Within HSE06, monoclinic LuO$_{2}$ (space group C2/m, #12) is found to have a unit-cell parameter a of 6.771 Å, a lattice constant b of 3.587 Å, a c-axis lattice parameter of 6.061 Å, a density ρ of 9.386 g/cc, a mean distance to the closest neighbouring atom of 1.954 Å and a mean nearest-neighbour distance of O of 1.826 Å.
monoclinic ordered InP$_{0.5}$As$_{0.5}$ (space group Cm, #8) was studied in r²SCAN, where its unit-cell parameter a equals 14.09 Å, its lattice constant b equals 4.247 Å and its c-axis lattice parameter equals 14.71 Å.